First-principles data

With PBEsol, we obtain for a neutral vacant Si site (site 2 of 3) in HfSiC2 (space group No. 156) (supercell size: 36 atoms) an average outward displacement of the defect's nearest neighbors of 0.403 Å and a maximum displacement of a host atom from its unrelaxed position of 0.458 Å.
Calculations on neutral Li on the Cd site in LiAg2Cd (space group No. 225) (supercell size: 32 atoms) with PBE yield an average outward displacement of the defect's nearest neighbors of -0.118 Å and a maximum displacement of a host atom from its unrelaxed position of 0.118 Å.